{"formula": "ScSeI", "sg": "P4/nmm", "xc": "r2SCAN+rVV10", "magnetic moment [μB per atom]": 0.0}
{"formula": "orthorhombic CrSi2", "sg": "No. 70", "xc": "PBE", "magnetic moment [μB per atom]": 0.0}
{"formula": "orthorhombic Zr3C2N", "sg": "No. 71", "xc": "r2SCAN", "calculated density [g/cm³]": 6.77, "signed distance to the hull of all other phases (positive above) [meV/atom]": -7, "atomisation energy per atom [eV/atom]": 7.55, "D(E_F) [per eV per atom]": 0.20}
{"formula": "Mn2ZnPo4", "sg": "Fd-3m", "case": "transition: Curie", "xc": "PBE linear response, mean field", "mean-field Curie temperature from linear-response theory [K]": 446}
{"formula": "rock-salt PbTe", "sg": "Fm-3m", "xc": "r2SCAN+rVV10", "calculated density [g/cm³]": 8.13, "atomisation energy per atom [eV/atom]": 3.29, "measured": "density 8219 kg/m³ (cubic, 300 K), cohesive energy 2.41 eV per atom (heats of formation)"}
{"formula": "cubic ZnRbBr3", "sg": "No. 221", "xc": "r2SCAN+rVV10", "volume [Å³ per atom]": 28}
{"formula": "tetragonal TiRb3Cl2F4", "sg": "No. 123", "xc": "r2SCAN+U", "enthalpy of formation [eV/atom]": -3.0}
{"formula": "orthorhombic MnMoSi", "sg": "No. 38", "case": "double counting: fixed, kelvin: 600", "xc": "PBEsol+DMFT at 600 K with a fixed double counting, paramagnetic", "energy gap from paramagnetic DMFT [eV]": 0.0, "DFT+DMFT mass enhancement factor": 2.1, "DMFT electronic specific heat coefficient per formula unit [mJ/(mol K²)]": 18.8, "maximum persistent local magnetic moment along one axis in the paramagnetic state (DMFT) [μB]": 1.3, "maximum instantaneous local moment along a single axis (DMFT) [μB]": 2.32}